Formula	Case	Method	Remark	Quadrupole coupling C_Q of ¹⁷O [MHz]
a-InGaZnO4 at a low density of 5.24 g/cm³	O atom (bonded to 3 In and 1 Ga; 2.76 Å from the defect) at an O vacancy holding two H (charge +2; as one H on metal and a hydroxyl; the missing O was bonded to 2 Ga and 1 Zn; nearest metals Ga at 1.9 Å, Ga at 1.9 Å, Zn at 2.6 Å, In at 3.6 Å and Ga at 3.8 Å)	HSE06 on r²SCAN geometries	such values missed their lab check; a learned potential made the glass	-2.52